Simulation summary

| Crystal | Space group | System | Functional | Result |
|---|---|---|---|---|
| HfTiN₂ (112̄0) surface | P6₃/mmc, hexagonal | film thickness 4.6 Å | r2SCAN+SOC | theoretical band gap E_g 0.00 eV |
| Zr₄NbGa₃ (101) surface | I4/mcm, tetragonal | film thickness 11.7 Å | r2SCAN | avg. NN distance r_NN 2.754 Å; film thickness t from the outermost nuclear positions 10.59 Å; shortest interatomic distance d_min 2.529 Å |